Computed values

1. Rb2(OH)Br in P2_1/m, p-type conduction: HSE06 + SOC (remark: The holes are so heavy that they may hop rather than move in bands, which the calculation assumes) 300 K Seebeck coefficient when doped to 1e+18 carriers per cubic centimeter 709 μV K⁻¹, 300 K Seebeck coefficient when doped to 1e+19 carriers per cubic centimeter 512 μV K⁻¹, 300 K Seebeck coefficient when doped to 1e+20 carriers per cubic centimeter 323 μV K⁻¹, 300 K Seebeck coefficient when doped to 1e+21 carriers per cubic centimeter 173 μV K⁻¹
2. Pd-Ga compound Pd3Ga7 in Im-3m, conduction electrons: HSE06 + SOC 300 K Seebeck coefficient when doped to 1e+18 carriers per cubic centimeter 2 μV K⁻¹, 300 K Seebeck coefficient when doped to 1e+19 carriers per cubic centimeter 2 μV K⁻¹, 300 K Seebeck coefficient when doped to 1e+20 carriers per cubic centimeter 3 μV K⁻¹, 300 K Seebeck coefficient when doped to 1e+21 carriers per cubic centimeter 0 μV K⁻¹
3. cadmium dihydroxide (Cd(OH)2) in Cm, conduction electrons: r2SCAN + SOC 300 K Seebeck coefficient when doped to 1e+18 carriers per cubic centimeter -352 μV K⁻¹, 300 K Seebeck coefficient when doped to 1e+19 carriers per cubic centimeter -167 μV K⁻¹, 300 K Seebeck coefficient when doped to 1e+20 carriers per cubic centimeter -47 μV K⁻¹
4. tantalum cobalt silicide TaCoSi in Pnma, p-type conduction: r2SCAN + SOC (remark: The undoped crystal's own electrons and holes change the coefficient by 10 μV/K or more up to 10²¹ per cm³ at 300 K, up to 10²¹ at 600 K and up to 10²¹ at 900 K, and the second set's often at heavier doping and lower temperature too. Those values, of which some even have their sign reversed, hang on the overlap, and on giving electrons and holes the same relaxation time. HSE06 gives these bands no gap) 300 K Seebeck coefficient when doped to 1e+18 carriers per cubic centimeter 8 μV K⁻¹, 300 K Seebeck coefficient when doped to 1e+19 carriers per cubic centimeter 8 μV K⁻¹, 300 K Seebeck coefficient when doped to 1e+20 carriers per cubic centimeter 10 μV K⁻¹, 300 K Seebeck coefficient when doped to 1e+21 carriers per cubic centimeter 14 μV K⁻¹
5. ytterbium diiodide (YbI2) in P-3m1, conduction electrons: HSE06 + SOC 300 K Seebeck coefficient when doped to 1e+18 carriers per cubic centimeter -556 μV K⁻¹, 300 K Seebeck coefficient when doped to 1e+19 carriers per cubic centimeter -359 μV K⁻¹, 300 K Seebeck coefficient when doped to 1e+20 carriers per cubic centimeter -174 μV K⁻¹, 300 K Seebeck coefficient when doped to 1e+21 carriers per cubic centimeter -55 μV K⁻¹
6. diopside-type CaMgGe2O6, conduction electrons: r2SCAN + SOC 300 K Seebeck coefficient when doped to 1e+18 carriers per cubic centimeter -377 μV K⁻¹, 300 K Seebeck coefficient when doped to 1e+19 carriers per cubic centimeter -189 μV K⁻¹, 300 K Seebeck coefficient when doped to 1e+20 carriers per cubic centimeter -57 μV K⁻¹
7. calcium selenite (CaSeO3) in P2_1/c, conduction electrons: r2SCAN + SOC 300 K Seebeck coefficient when doped to 1e+18 carriers per cubic centimeter -598 μV K⁻¹, 300 K Seebeck coefficient when doped to 1e+19 carriers per cubic centimeter -400 μV K⁻¹, 300 K Seebeck coefficient when doped to 1e+20 carriers per cubic centimeter -206 μV K⁻¹, 300 K Seebeck coefficient when doped to 1e+21 carriers per cubic centimeter -69 μV K⁻¹
8. lanthanum sesquioxide (La2O3) in R-3c, p-type conduction: HSE06 + SOC 300 K Seebeck coefficient when doped to 1e+18 carriers per cubic centimeter 723 μV K⁻¹, 300 K Seebeck coefficient when doped to 1e+19 carriers per cubic centimeter 524 μV K⁻¹, 300 K Seebeck coefficient when doped to 1e+20 carriers per cubic centimeter 329 μV K⁻¹, 300 K Seebeck coefficient when doped to 1e+21 carriers per cubic centimeter 152 μV K⁻¹
9. Be2TeSe in I-42d, p-type conduction: HSE06 + SOC 300 K Seebeck coefficient when doped to 1e+18 carriers per cubic centimeter 451 μV K⁻¹, 300 K Seebeck coefficient when doped to 1e+19 carriers per cubic centimeter 264 μV K⁻¹, 300 K Seebeck coefficient when doped to 1e+20 carriers per cubic centimeter 115 μV K⁻¹, 300 K Seebeck coefficient when doped to 1e+21 carriers per cubic centimeter 36 μV K⁻¹
10. Ba2CaGa2P4 in C2/m, holes: r2SCAN + SOC (remark: The undoped crystal's own electrons and holes change the coefficient by 10 μV/K or more up to 10¹⁹ per cm³ at 600 K and up to 10²⁰ at 900 K, and the second set's often at heavier doping and lower temperature too. Those values, of which some even have their sign reversed, hang on the gap, and on giving electrons and holes the same relaxation time. r2SCAN usually makes a gap too narrow. HSE06 gives these bands a gap of 0.86 eV) 300 K Seebeck coefficient when doped to 1e+18 carriers per cubic centimeter 618 μV K⁻¹, 300 K Seebeck coefficient when doped to 1e+19 carriers per cubic centimeter 420 μV K⁻¹, 300 K Seebeck coefficient when doped to 1e+20 carriers per cubic centimeter 228 μV K⁻¹, 300 K Seebeck coefficient when doped to 1e+21 carriers per cubic centimeter 61 μV K⁻¹
11. Cu2CdSnTe2Se2 in Fmm2, electrons: HSE06 + SOC 300 K Seebeck coefficient when doped to 1e+18 carriers per cubic centimeter -270 μV K⁻¹, 300 K Seebeck coefficient when doped to 1e+19 carriers per cubic centimeter -127 μV K⁻¹, 300 K Seebeck coefficient when doped to 1e+20 carriers per cubic centimeter -40 μV K⁻¹
12. cesium hexafluorobromate(V) (CsBrF6) in R-3, p-type conduction: r2SCAN + SOC (remark: The holes are so heavy that they may hop rather than move in bands, which the calculation assumes) 300 K Seebeck coefficient when doped to 1e+18 carriers per cubic centimeter 806 μV K⁻¹, 300 K Seebeck coefficient when doped to 1e+19 carriers per cubic centimeter 608 μV K⁻¹, 300 K Seebeck coefficient when doped to 1e+20 carriers per cubic centimeter 409 μV K⁻¹, 300 K Seebeck coefficient when doped to 1e+21 carriers per cubic centimeter 211 μV K⁻¹
13. In2(CN2)3 in R-3c, conduction electrons: HSE06 + SOC 300 K Seebeck coefficient when doped to 1e+18 carriers per cubic centimeter -477 μV K⁻¹, 300 K Seebeck coefficient when doped to 1e+19 carriers per cubic centimeter -282 μV K⁻¹, 300 K Seebeck coefficient when doped to 1e+20 carriers per cubic centimeter -112 μV K⁻¹, 300 K Seebeck coefficient when doped to 1e+21 carriers per cubic centimeter -28 μV K⁻¹
14. lithium tantalum niobium oxide Li4TaNb3O12 in R3, conduction electrons: r2SCAN + SOC 300 K Seebeck coefficient when doped to 1e+18 carriers per cubic centimeter -719 μV K⁻¹, 300 K Seebeck coefficient when doped to 1e+19 carriers per cubic centimeter -520 μV K⁻¹, 300 K Seebeck coefficient when doped to 1e+20 carriers per cubic centimeter -324 μV K⁻¹, 300 K Seebeck coefficient when doped to 1e+21 carriers per cubic centimeter -146 μV K⁻¹
15. MgHgZn2S4 in I-42m, holes: HSE06 + SOC 300 K Seebeck coefficient when doped to 1e+18 carriers per cubic centimeter 579 μV K⁻¹, 300 K Seebeck coefficient when doped to 1e+19 carriers per cubic centimeter 383 μV K⁻¹, 300 K Seebeck coefficient when doped to 1e+20 carriers per cubic centimeter 202 μV K⁻¹, 300 K Seebeck coefficient when doped to 1e+21 carriers per cubic centimeter 78 μV K⁻¹
16. silver copper titanium sulfide Ag2Cu2TiS4 in I-42m, p-type conduction: HSE06 + SOC 300 K Seebeck coefficient when doped to 1e+18 carriers per cubic centimeter 606 μV K⁻¹, 300 K Seebeck coefficient when doped to 1e+19 carriers per cubic centimeter 409 μV K⁻¹, 300 K Seebeck coefficient when doped to 1e+20 carriers per cubic centimeter 219 μV K⁻¹, 300 K Seebeck coefficient when doped to 1e+21 carriers per cubic centimeter 91 μV K⁻¹
17. C4H5AgN2 in P2_1/c, conduction electrons: HSE06 + SOC 300 K Seebeck coefficient when doped to 1e+18 carriers per cubic centimeter -668 μV K⁻¹, 300 K Seebeck coefficient when doped to 1e+19 carriers per cubic centimeter -470 μV K⁻¹, 300 K Seebeck coefficient when doped to 1e+20 carriers per cubic centimeter -275 μV K⁻¹, 300 K Seebeck coefficient when doped to 1e+21 carriers per cubic centimeter -92 μV K⁻¹
18. barium iridium boride BaIr2B2 in I4/mmm, conduction electrons: r2SCAN + SOC (remark: The undoped crystal's own electrons and holes change the coefficient by 10 μV/K or more up to 10²¹ per cm³ at 300 K, up to 10²¹ at 600 K and up to 10²¹ at 900 K, and the second set's often at heavier doping and lower temperature too. Those values, of which some even have their sign reversed, hang on the overlap, and on giving electrons and holes the same relaxation time. r2SCAN can close a real gap. HSE06 gives these bands no gap) 300 K Seebeck coefficient when doped to 1e+18 carriers per cubic centimeter 5 μV K⁻¹, 300 K Seebeck coefficient when doped to 1e+19 carriers per cubic centimeter 5 μV K⁻¹, 300 K Seebeck coefficient when doped to 1e+20 carriers per cubic centimeter 6 μV K⁻¹, 300 K Seebeck coefficient when doped to 1e+21 carriers per cubic centimeter 9 μV K⁻¹
19. trigermanium tetranitride (Ge3N4) in P31c, p-type conduction: HSE06 + SOC 300 K Seebeck coefficient when doped to 1e+18 carriers per cubic centimeter 662 μV K⁻¹, 300 K Seebeck coefficient when doped to 1e+19 carriers per cubic centimeter 464 μV K⁻¹, 300 K Seebeck coefficient when doped to 1e+20 carriers per cubic centimeter 264 μV K⁻¹, 300 K Seebeck coefficient when doped to 1e+21 carriers per cubic centimeter 52 μV K⁻¹
20. cubic antiperovskite potassium auride oxide, conduction electrons: HSE06 + SOC 300 K Seebeck coefficient when doped to 1e+18 carriers per cubic centimeter -481 μV K⁻¹, 300 K Seebeck coefficient when doped to 1e+19 carriers per cubic centimeter -286 μV K⁻¹, 300 K Seebeck coefficient when doped to 1e+20 carriers per cubic centimeter -116 μV K⁻¹, 300 K Seebeck coefficient when doped to 1e+21 carriers per cubic centimeter -31 μV K⁻¹
21. Ag9GaS6 in P1, holes: HSE06 + SOC 300 K Seebeck coefficient when doped to 1e+18 carriers per cubic centimeter 569 μV K⁻¹, 300 K Seebeck coefficient when doped to 1e+19 carriers per cubic centimeter 371 μV K⁻¹, 300 K Seebeck coefficient when doped to 1e+20 carriers per cubic centimeter 180 μV K⁻¹, 300 K Seebeck coefficient when doped to 1e+21 carriers per cubic centimeter 67 μV K⁻¹
22. CaTiGeO5 in C2/c, p-type conduction: HSE06 + SOC 300 K Seebeck coefficient when doped to 1e+18 carriers per cubic centimeter 737 μV K⁻¹, 300 K Seebeck coefficient when doped to 1e+19 carriers per cubic centimeter 539 μV K⁻¹, 300 K Seebeck coefficient when doped to 1e+20 carriers per cubic centimeter 343 μV K⁻¹, 300 K Seebeck coefficient when doped to 1e+21 carriers per cubic centimeter 158 μV K⁻¹
23. Ca2GaGeN in P2_1/m, conduction electrons: r2SCAN + SOC (remark: The undoped crystal's own electrons and holes change the coefficient by 10 μV/K or more up to 10¹⁹ per cm³ at 300 K, up to 10²⁰ at 600 K and up to 10²⁰ at 900 K, and the second set's often at heavier doping and lower temperature too. Those values, of which some even have their sign reversed, hang on the gap, and on giving electrons and holes the same relaxation time. r2SCAN usually makes a gap too narrow. HSE06 gives these bands a gap of 0.42 eV) 300 K Seebeck coefficient when doped to 1e+18 carriers per cubic centimeter 73 μV K⁻¹, 300 K Seebeck coefficient when doped to 1e+19 carriers per cubic centimeter -237 μV K⁻¹, 300 K Seebeck coefficient when doped to 1e+20 carriers per cubic centimeter -178 μV K⁻¹, 300 K Seebeck coefficient when doped to 1e+21 carriers per cubic centimeter -44 μV K⁻¹
24. Pt2S3 in R-3m, holes: r2SCAN + SOC (remark: The undoped crystal's own electrons and holes change the coefficient by 10 μV/K or more up to 10²¹ per cm³ at 300 K, up to 10²¹ at 600 K and up to 10²¹ at 900 K, and the second set's often at heavier doping and lower temperature too. Those values hang on the overlap, and on giving electrons and holes the same relaxation time. r2SCAN can close a real gap. HSE06 gives these bands no gap) 300 K Seebeck coefficient when doped to 1e+18 carriers per cubic centimeter 9 μV K⁻¹, 300 K Seebeck coefficient when doped to 1e+19 carriers per cubic centimeter 9 μV K⁻¹, 300 K Seebeck coefficient when doped to 1e+20 carriers per cubic centimeter 9 μV K⁻¹, 300 K Seebeck coefficient when doped to 1e+21 carriers per cubic centimeter 8 μV K⁻¹
25. silver indium selenide AgIn5Se8 in P-42m, conduction electrons: r2SCAN + SOC (remark: The undoped crystal's own electrons and holes change the coefficient by 10 μV/K or more up to 10¹⁸ per cm³ at 900 K, and the second set's often at heavier doping and lower temperature too. Those values hang on the gap, and on giving electrons and holes the same relaxation time. r2SCAN usually makes a gap too narrow. HSE06 gives these bands a gap of 1.19 eV) 300 K Seebeck coefficient when doped to 1e+18 carriers per cubic centimeter -238 μV K⁻¹, 300 K Seebeck coefficient when doped to 1e+19 carriers per cubic centimeter -86 μV K⁻¹, 300 K Seebeck coefficient when doped to 1e+20 carriers per cubic centimeter -25 μV K⁻¹
26. ilmenite-type CuVO3 in R-3, p-type conduction: r2SCAN + SOC (remark: The undoped crystal's own electrons and holes change the coefficient by 10 μV/K or more up to 10¹⁹ per cm³ at 600 K and up to 10²⁰ at 900 K, and the second set's often at heavier doping and lower temperature too. Those values, of which some even have their sign reversed, hang on the gap, and on giving electrons and holes the same relaxation time. r2SCAN usually makes a gap too narrow. HSE06 gives these bands a gap of 1.43 eV) 300 K Seebeck coefficient when doped to 1e+18 carriers per cubic centimeter 825 μV K⁻¹, 300 K Seebeck coefficient when doped to 1e+19 carriers per cubic centimeter 627 μV K⁻¹, 300 K Seebeck coefficient when doped to 1e+20 carriers per cubic centimeter 429 μV K⁻¹, 300 K Seebeck coefficient when doped to 1e+21 carriers per cubic centimeter 234 μV K⁻¹
27. lithium nickel oxide Li2NiO2 in Immm, p-type conduction: HSE06 + SOC 300 K Seebeck coefficient when doped to 1e+18 carriers per cubic centimeter 727 μV K⁻¹, 300 K Seebeck coefficient when doped to 1e+19 carriers per cubic centimeter 528 μV K⁻¹, 300 K Seebeck coefficient when doped to 1e+20 carriers per cubic centimeter 333 μV K⁻¹, 300 K Seebeck coefficient when doped to 1e+21 carriers per cubic centimeter 160 μV K⁻¹
28. Na3LiP2O7 in C222_1, conduction electrons: HSE06 + SOC 300 K Seebeck coefficient when doped to 1e+18 carriers per cubic centimeter -411 μV K⁻¹, 300 K Seebeck coefficient when doped to 1e+19 carriers per cubic centimeter -219 μV K⁻¹, 300 K Seebeck coefficient when doped to 1e+20 carriers per cubic centimeter -67 μV K⁻¹
29. strontium molybdate(VI) (SrMoO4) in Cmcm, p-type conduction: HSE06 + SOC 300 K Seebeck coefficient when doped to 1e+18 carriers per cubic centimeter 708 μV K⁻¹, 300 K Seebeck coefficient when doped to 1e+19 carriers per cubic centimeter 510 μV K⁻¹, 300 K Seebeck coefficient when doped to 1e+20 carriers per cubic centimeter 315 μV K⁻¹, 300 K Seebeck coefficient when doped to 1e+21 carriers per cubic centimeter 146 μV K⁻¹
30. Mg4ZrN4 in P-1, holes: HSE06 + SOC 300 K Seebeck coefficient when doped to 1e+18 carriers per cubic centimeter 657 μV K⁻¹, 300 K Seebeck coefficient when doped to 1e+19 carriers per cubic centimeter 459 μV K⁻¹, 300 K Seebeck coefficient when doped to 1e+20 carriers per cubic centimeter 265 μV K⁻¹, 300 K Seebeck coefficient when doped to 1e+21 carriers per cubic centimeter 103 μV K⁻¹
31. Mg2Si2AsP3 in C2, p-type conduction: HSE06 + SOC 300 K Seebeck coefficient when doped to 1e+18 carriers per cubic centimeter 408 μV K⁻¹, 300 K Seebeck coefficient when doped to 1e+19 carriers per cubic centimeter 229 μV K⁻¹, 300 K Seebeck coefficient when doped to 1e+20 carriers per cubic centimeter 139 μV K⁻¹, 300 K Seebeck coefficient when doped to 1e+21 carriers per cubic centimeter 88 μV K⁻¹
32. Sr3Si2B6O16 in P-1, electrons: HSE06 + SOC 300 K Seebeck coefficient when doped to 1e+18 carriers per cubic centimeter -408 μV K⁻¹, 300 K Seebeck coefficient when doped to 1e+19 carriers per cubic centimeter -217 μV K⁻¹, 300 K Seebeck coefficient when doped to 1e+20 carriers per cubic centimeter -73 μV K⁻¹, 300 K Seebeck coefficient when doped to 1e+21 carriers per cubic centimeter -32 μV K⁻¹